compound; system; method; result
the gas-phase protolysis Sc(Me-amd)Cp2 + N2H4 → Sc(NH2NH)Cp2 + HMe-amd; HMe-amd: N,N'-dimethylacetamidine, Me-amd: N,N'-dimethylacetamidinate; ωB97X-D3(BJ); "length of the newly formed Sc–N bond in the first product 2.07 angstrom; MBO of the newly formed Sc–N bond in product 1 1.40; Hirshfeld charge of Sc in the first product 0.41 e; distance between the newly bonded H and N atoms in the second product 1.00 angstrom; Mayer bond order of the second product's new hydrogen–nitrogen bond 0.97"
gaseous Sc(NHMe)3; name: tris(methylamido)scandium; ωB97X-D3(BJ); "Sc–N distance (center to ligand) 1.999 angstrom; minimum N-Sc-N angle 119 degrees; largest N–Sc–N bond angle 123 degrees"
product complex of the gas-phase ligand exchange Sc(N(CH3)2)3 + AlCl3 → Sc(N(CH3)2)2Cl + Al(N(CH3)2)Cl2; singlet; ωB97X-D3(BJ); "Sc-N internuclear distance for the bond broken in going from reactants to products 2.20 angstrom; Mayer bond order for the scandium–nitrogen bond that undergoes cleavage in the reaction 0.49; Al-Cl internuclear distance for the bond broken in going from reactants to products 4.78 angstrom; Mayer bond order for the aluminum–chlorine bond that undergoes cleavage in the reaction 0.00; d(Sc–Cl) for the bond formed by the reaction 2.34 angstrom; scandium-chlorine bond order from Mayer analysis for the bond that the reaction forms 1.04"
transition state of the gas-phase protolysis Sc(Me-amd)3 + H2O2 → Sc(Me-amd)2(OOH) + HMe-amd; "singlet path; HMe-amd: N,N'-dimethylacetamidine, Me-amd: N,N'-dimethylacetamidinate"; ωB97X-D3(BJ); "breaking scandium–nitrogen bond distance 2.19 angstrom; Mayer bond order (MBO) of the Sc–N bond being broken 0.79; breaking hydrogen–oxygen bond distance 1.14 angstrom; Mayer bond order (MBO) of the H–O bond being broken 0.65; d(Sc–O) of the forming bond 2.30 angstrom; Mayer bond index for the forming Sc-O bond 0.75"